| formula | system | method | remark | result |
|---|---|---|---|---|
| amorphous SiO<sub>2</sub> surface at a coverage of 4.1 OH per nm² | C atom (bonded to 3 H and C; one of 3 alike) of intact adsorbed AlEt3, surface coverage 0.69 nm⁻² | r²SCAN on r²SCAN+rVV10 geometries | one small patch, and a learned potential made the glass; the surface is metastable, as it has a lower form; at best metastable, as a reacted form is lower | Bader charge of C (ground state) 0.01 e; Bader charge of C (with the core hole, counting its charge) -1.08 e; adsorbate's gain of Bader electrons with the core hole (which overstates the charge transfer) 0.05; range of the initial-state C 1s shifts over the like atoms (highest less lowest) 0.28 eV |
| 1 ML H(fcc)/Ru(0001) | C atom (in C7H20NSi, which has no bond to the surface; bonded to 3 H and Si; C-Si 1.87 Å) of reacted SiMe3(NEt2) (turned into C7H20NSi (with H from the slab, with no bond to the surface)), surface coverage 0.99 nm⁻² | r²SCAN on r²SCAN+rVV10 geometries | other products may be lower | Bader charge of C (ground state) -0.76 e |